{"formula": "SrCa3Ge4", "sg": "Cm, no. 8", "case": "-2% uniaxial strain along [100]", "xc": "PET-OMAD-S (machine-learned potential)", "volume [Å³/atom]": 24.8}